HSE06 run on triclinic Ba3Sb2O6 [P-1] finished: calculated band gap = 3.8 eV
r²SCAN run on monoclinic Y5Au2 [C2/c] finished: root-mean-square Fermi velocity = 1.74 10⁵ m/s, plasma frequency along a = 1.36 eV, plasma frequency along b = 1.08 eV, plasma frequency along c = 1.83 eV